DFT results

Y2ZrN3 in P-3m1, at 16 GPa by HSE06 (remark: without LO-TO splitting) -> ω_max(Γ) 571 1/cm
SrPb2Bi in P4/mmm, -1.6% biaxial strain in the (110) plane by r2SCAN (remark: without LO-TO splitting) -> ω_max(Γ) 131 1/cm